First-principles data

Hg2ZnTe3 [P1], neutral Hg vacancy (site 4 of 4), 24-atom cell, from the pure elements
functional: AM05
remark: doubtful: it includes the strain energy of another functional's geometry
defect formation energy: 1.62 eV

N3Sc2Y [P-3m1], neutral yttrium on the scandium site (YSc) (site 2 of 3), vs. pure elements, 36 atoms/cell
functional: SCAN
remark: doubtful: it includes the strain energy of another functional's geometry
defect formation energy: 0.56 eV

ScTaPt2Ga2 [Pmc21], neutral Pt vacancy (4-fold site), 24-atom cell, from the pure elements
functional: PBEsol
defect formation energy: 1.99 eV

NbS2Se2W [P3m1], neutral vacant tungsten site (VW), vs. pure elements, 24 atoms/cell
functional: SevenNet-0 (machine-learned potential)
remark: doubtful: it includes the strain energy of another functional's geometry
defect formation energy: 3.36 eV

ScZnAlO4 [R3m], neutral O vacancy (next to 1 Al and 3 Zn), under -3% of biaxial strain in the (0001) plane (on the ordered crystal's own axes), 28-atom cell, from the pure elements
functional: SevenNet-0 (machine-learned potential)
defect formation energy: 4.12 eV

AsGa [Cmc21], neutral hydrogen at an interstitial site (H_i), (10-10) biaxial strain ε = +1%, 32-atom cell, As-rich limit
functional: PBEsol+D3
remark: doubtful: it includes the strain energy of another functional's geometry
defect formation energy: 1.61 eV

Cd2SeTe [R3m], neutral Se vacancy, 28-atom cell, from the pure elements
functional: PET-OMat-S (machine-learned potential)
defect formation energy: 2.65 eV

N2NbTa [Pm], neutral vacant tantalum site (VTa) (site 3 of 3), vs. pure elements, 24 atoms/cell
functional: PET-MAD-S 1.6 (machine-learned potential)
defect formation energy: 3.90 eV